Calculated properties

CaAl2Si2-type BaCd2As2 (P-3m1) | r²SCAN for the defects, against the other code's G0W0 band edges | p-type limit of EF − EV(G0W0) -0.25 eV | n-type doping limit below the G0W0 CBM -0.70 eV
CaZnSiO4·H2O (Cc) | r²SCAN for the defects, against the other code's G0W0 band edges | p-type limit of EF − EV(G0W0) 2.67 eV | n-type doping limit below the G0W0 CBM 1.69 eV
Y2SrO4 (Pnma) | r²SCAN for the defects, against the other code's G0W0 band edges | p-type limit of EF − EV(G0W0) 1.30 eV | n-type doping limit below the G0W0 CBM 0.57 eV
alpha-SrSiO3 | r²SCAN for the defects, against the other code's G0W0 band edges | p-type limit of EF − EV(G0W0) 2.19 eV | n-type doping limit below the G0W0 CBM 0.76 eV
Lu2O4 (C2/m) | r²SCAN for the defects, against the other code's G0W0 band edges | p-type limit of EF − EV(G0W0) 0.39 eV | n-type doping limit below the G0W0 CBM 3.23 eV
hexagonal GaInO3 | r²SCAN for the defects, against the other code's G0W0 band edges | p-type limit of EF − EV(G0W0) 1.63 eV | n-type doping limit below the G0W0 CBM -1.63 eV
BaSr2Sn3O9 (C2) | r²SCAN for the defects, against the other code's G0W0 band edges | p-type limit of EF − EV(G0W0) 1.43 eV | n-type doping limit below the G0W0 CBM -1.06 eV
Sr3SbBO3 (P6_3/mmc) | r²SCAN for the defects, against the other code's G0W0 band edges | p-type limit of EF − EV(G0W0) 0.39 eV | n-type doping limit below the G0W0 CBM 0.27 eV
Ba6SrZrB6O18 (R-3) | r²SCAN for the defects, against the other code's G0W0 band edges | p-type limit of EF − EV(G0W0) 2.14 eV | n-type doping limit below the G0W0 CBM 1.75 eV
Mg2Te3O8 (C2/c) | r²SCAN for the defects, against the other code's G0W0 band edges | p-type limit of EF − EV(G0W0) 1.79 eV | n-type doping limit below the G0W0 CBM 1.39 eV
hexagonal InYO3 (P6_3cm) | r²SCAN for the defects, against the other code's G0W0 band edges | p-type limit of EF − EV(G0W0) 1.38 eV | n-type doping limit below the G0W0 CBM -0.88 eV
Tm2BaO4 (Cmcm) | r²SCAN for the defects, against the other code's G0W0 band edges | p-type limit of EF − EV(G0W0) 1.14 eV | n-type doping limit below the G0W0 CBM -0.19 eV